Simulation summary

| Compound | Symmetry | Theory | Result |
|---|---|---|---|
| trigonal PmCrWO6 | P-31c | r²SCAN+U | M_tot (excl. 4f) 3 μB per formula unit; magnetic polarization J with 4f moments omitted 0.30 T |
| quadruple perovskite DyCu3Fe4O12 | - | r²SCAN+U | M_tot (excl. 4f) 0.00 μB per formula unit |